First-principles data

Compound	Space group	System	Functional	Typical distance from S to the nearest S [Å]	Typical distance from S to the nearest Cu [Å]	Typical distance from Cu to the nearest Cu [Å]
Cu (copper)	Fm-3m, No. 225	randomly distributed substitutional S on Cu sites, 2.9 per 100 lattice sites	PBEsol	3.91	2.42	2.50